Simulation summary

compound; method; density [g/cm³]; mean distance to the closest neighbouring atom [Å]; unit cell dimension a [Å]; mean distance between the titanium site and the 16 closest atoms [Å]; measured
C15 TiCo2; PBE; 7.439; 2.492; 6.664; 2.793; a = 6.716 Å (TiCo2(c), cubic)